First-principles data

Crystal & Symmetry & Method & Total energy with respect to the Cmmm-ordered phase [meV/atom] \\
\hline
tetragonal WNb & I4$_1$/amd & PET-OMAD-S (machine-learned potential) & 0.141 \\
MgZnO2 & I-42d & PBE+D3(BJ) & -2.893 \\